BN (F$\bar{4}$3m, No. 216), carbon–carbon defect pair (C$_{\mathrm{B}}$–C$_{\mathrm{B}}$), charge -1, spin 1/2, about C1 symmetry, nucleus: B with 4 N at 1.53 to 1.56 Å, 2.5 Å from the atom with the most spin
functional: PBEsol on HSE06 geometries
remark: this charge is never the stable one; the sign means little, as η is near 1
C$_Q$(¹¹B): 0.35 MHz